Simulation summary

Ti2MoPd [#225] by r2SCAN → ε″ (interband, 0.5 eV) 78, ε″ (interband, 0.75 eV) 68, ε″ (interband, 1 eV) 65, ε″ (interband, 1.25 eV) 47, ε″ (interband, 1.5 eV) 40, ε″ (interband, 2 eV) 25
Sr2Pd4InGe3 [#115] by r2SCAN → average Bader volume of Sr 18.4 Å3, average Bader volume of Pd 22.2 Å3, average Bader volume of In 20.5 Å3, average Bader volume of Ge 19.7 Å3
Ba2(O2)F2 [P21/c] by r2SCAN → computed smallest direct gap 3.90 eV
Zr4Al [#87] by r2SCAN → ε″ (interband, 0.5 eV) 77, ε″ (interband, 0.75 eV) 58, ε″ (interband, 1 eV) 48, ε″ (interband, 1.25 eV) 41, ε″ (interband, 1.5 eV) 30, ε″ (interband, 2 eV) 25